DFT results

* NiAl intermetallic (Pm$\bar{3}$m), (110)[001] shear at a constant hydrostatic pressure of 8 GPa, other stress components relaxed, stress and strain relative to the hydrostatic state: DFT-r2SCAN d(Ni–Al) of the most stretched bond at shear strain γ = 0% 2.443 Å, d(Ni–Al) of the most stretched bond at shear strain γ = 1.4% 2.460 Å, d(Ni–Al) of the most stretched bond at shear strain γ = 3.5% 2.487 Å, d(Ni–Al) of the most stretched bond at shear strain γ = 7% 2.535 Å, d(Ni–Al) of the most stretched bond at shear strain γ = 10.5% 2.588 Å, d(Ni–Al) of the most stretched bond at shear strain γ = 14% 2.644 Å